TASK run on O vacancy in the near-interface region of crystalline monoclinic HfO2(001) on amorphous SiO2, 6.2 Å into the amorphous SiO2 from interface 1 (remark: one site in one model; includes a wider rearrangement of the stack; the same calculation in HSE06 missed its lab check) finished: CTL (+2/0) relative to the m-HfO2 VBM = 3.71 eV